DFT results

a photovoltaic cell's simulation (drift-diffusion, with HSE06's gap and AMSET on r²SCAN's bands) gives chalcopyrite CdSiAs₂ (light: sun, lifetime: 1, gap: HSE06, bands: semilocal) a cell efficiency in sunlight of 18.3 %, an open-circuit voltage in sunlight of 0.76 V, a short-circuit current per watt in sunlight of 306 mA/W and a fill factor in sunlight of 78 %. a hydrogen-like model (on r²SCAN+rVV10's band mass) predicts that interstitial N in PbSnTe2 (P4/mmm) (remark: a hydrogen-like estimate) has a defect's acceptor level, above the valence-band top of 0.00 eV. r2SCAN predicts that CeAuAl₃ (#107) (remark: the magnetic order is undecided) has a magnetic moment of 0.00 μB per atom. r2SCAN predicts that Ba₂NdTaO₆ (#225) has a density of 7.19 g/cm³ and an energy above competing phases of 15 meV/atom. r2SCAN predicts that SrPtIn₄ (010) (#63) has an adsorption energy of whole N2 in r2SCAN of -0.25 eV. r2SCAN predicts that Y₄Zr₃O₁₂ (111) (#2) (remark: with the H2O split) has an adsorption energy of H2O of -1.47 eV. the study of a defect (r²SCAN, against HSE06's band edges) predicts that interstitial Na in FeSi-type RuSi (P213) has a defect's formation energy in mid-gap, under the growth that favours it of 6.98 eV and an interstitial's formation energy in mid-gap, from its element of 6.98 eV. r2SCAN predicts that ScVO₄ (#13) has a density of 4.34 g/cm³, an energy above competing phases of 57 meV/atom and a cohesive energy of 6.43 eV/atom. Measurements on ScVO4 (I41/amd) find a density of 3600 kg/m³.